Simulation summary

formula	system	theory	remark	result
amorphous SiO₂ surface bearing 4.1 OH groups per nm²	reaction [C6H5O]* + Ru(tmm)(CO)3 → [C6H5O]Ru(tmm)(CO)2* + CO (Ru(tmm)(CO)3 = tricarbonyl(trimethylenemethane)ruthenium) at a full inhibitor layer of phenol (bound by phenol + OH* → C6H5O* + H2O; 4.1 per nm²), less one molecule per cell,, 1.45 nm² cell	r2SCAN+rVV10	not checked against measurements; one patch of a glass that a learned potential made; the slab has a lower form	adsorbed-product state energy with respect to the isolated reactants 1.70 eV; reaction energy including product desorption, relative to the separated reactants 1.86 eV
bare TiN(100) slab	reaction WOCl4 → WOCl3* + Cl* at a full inhibitor layer of butanethiol (bound by BuSH → C4H9S* + ½ H2; 5.6 per nm²), less one molecule per cell,, 1.78 nm² cell	rev-vdW-DF2//r2SCAN+rVV10	not checked against measurements; a product has no bond to the surface, and might desorb; other bonds change too; the inhibitors move aside, over an unknown barrier; the reference layer relaxed to a lower form	adsorbed-product state energy with respect to the isolated reactants -0.28 eV
amorphous HfO₂ surface bearing 6.7 OH groups per nm²	reaction [C6H6N]* + GaMe3 → Me* + [C6H6N]GaMe2 (GaMe3 = trimethylgallium) at a full inhibitor layer of aniline (bound by aniline + OH* → C6H6N* + H2O; 4.2 per nm²), less one molecule per cell,, 1.19 nm² cell	HSE06-D3(BJ)//r2SCAN+rVV10	not checked against measurements; one patch of a glass that a learned potential made	reaction energy including product desorption, relative to the separated reactants 1.03 eV
Ru(0001) slab carrying a complete H adlayer in the fcc hollows	reaction MoOCl4 → MoCl4* + O*, 1.01 nm² cell	RPBE//r2SCAN+rVV10	not checked against measurements	reaction energy with the products still adsorbed and the surface annealed, referenced to the separated reactants 1.95 eV
clean W(110) surface	reaction Mo(cht)(CO)3 → C10H7MoO3* + H* (by C-H scission; Mo(cht)(CO)3 = tricarbonyl(cycloheptatriene)molybdenum) at a full inhibitor layer of ethanol (bound by EtOH → C2H5O* + ½ H2; 6.7 per nm²), less one molecule per cell,, 1.48 nm² cell	rev-vdW-DF2//r2SCAN+rVV10	not checked against measurements; the inhibitors move aside, over an unknown barrier; the reference layer relaxed to a lower form	adsorbed-product state energy with respect to the isolated reactants 1.25 eV
clean Cu(111) surface	reaction [C2H4S2]H* + HfCl4 → [C2H4S2]HfCl3* + HCl at a full inhibitor layer of 1,2-ethanedithiol (bound by ethanedithiol → C2H5S2* + ½ H2; 6.1 per nm²), 1.48 nm² cell	rev-vdW-DF2//r2SCAN+rVV10	not checked against measurements	adsorbed-product state energy with respect to the isolated reactants -0.02 eV
silicon (100)-(2×1) surface in which every dimer carries one OH group and one hydrogen atom (OH always on the same side of the row)	reaction O-H* + Ru(dmbd)(CO)3 → O-Ru(CO)3(dmbd·H)* (Ru(dmbd)(CO)3 = tricarbonyl(2,3-dimethylbutadiene)ruthenium), 1.18 nm² cell	ωB97M-V//r2SCAN+rVV10	not checked against measurements	adsorbed-product state energy with respect to the isolated reactants -0.52 eV
clean Mo(110) surface	reaction [C4H9S]* + AlCl3 → Cl* + [C4H9S]AlCl2 at a full inhibitor layer of butanethiol (bound by BuSH → C4H9S* + ½ H2; 5.9 per nm²), 1.54 nm² cell	rev-vdW-DF2//r2SCAN+rVV10	not checked against measurements	reaction energy including product desorption, relative to the separated reactants 1.75 eV